We ran HSE06@PBE on Cd3S8Zn5 (P3m1) and found that its theoretical energy gap is 2.3 eV. When Y2CuGa8 (P4/mmm) (+1% uniaxial strain along [100]) is calculated with DFT-LDA, the theoretical energy gap is 0.0 eV. We ran DFT (PBEsol) on CoPd4PtSi3 (Pm) (under +4.5% shear between [001] and [010]) and found that its theoretical energy gap is 0.0 eV. When Ge3Se4Sn (Pm) is calculated with DFT (PBEsol), the theoretical energy gap is 0.5 eV. When GeN4Si2 (Pm) (uniaxial strain ε = -3% along [001]) is calculated with DFT (PBE), the theoretical energy gap is 3.5 eV. When TiO2(B) (C2/m) (-3% biaxial strain in the (001) plane) is calculated with DFT (PBE), the theoretical energy gap is 3.0 eV. When TiO2 (TiO2 (B), C2/m) is measured, the band gap is 3.0 eV (n-type). We ran PBE0@PBE on Ge2HfMgO5 (P3m1) and found that its theoretical energy gap is 3.1 eV. We ran r2SCAN meta-GGA on stannite Cu2CdSnSe4 (I-42m) (+3% uniaxial strain along [110], other dimensions held) and found that its theoretical energy gap is 0.0 eV. In the lab, unstrained Cu2CdSnSe4 (stannite, I-42m) shows a band gap of 0.94 eV (direct). We ran DFT (PBE) on covellite CuS (uniaxial strain ε = +3.6% along [0001]) and found that its theoretical energy gap is 0.0 eV. When NaAgNb2O6 (R3) is calculated with PBE0@PBE, the theoretical energy gap is 4.8 eV. When Li4PbSe2I2 (P4/mmm) is calculated with DFT-LDA, the theoretical energy gap is 0.8 eV. We ran mBJ on NSc (P63mc) (at the lattice parameters of InN) and found that its theoretical energy gap is 3.6 eV. Experiment gives unstrained NSc (Fm-3m) a band gap of 0.9 eV.